the (101) NiAuSn4 surface (No. 123) (11.2 Å film) was studied in PBEsol+DMFT, where its largest persistent d-electron local moment in the paramagnet equals 0.058 Bohr magnetons, its largest instantaneous d-shell magnetic moment equals 0.961 Bohr magnetons and its quasiparticle mass renormalization equals 1.074.